DFT results

compound	method	remark	result
crystalline TiAlC₂ in contact with a-Al₂O₃, interfacial oxygen 7 nm⁻²	r2SCAN with HSE06 band edges	a learned potential made the glass; doubtful	hole barrier 3.359 eV
C2/m Al2O3(100) on F-43m CdS(100)	r2SCAN+rVV10	-	work of separation 0.53 J/m²; shortest distance across 2.36 Å; interface dipole -0.17 eV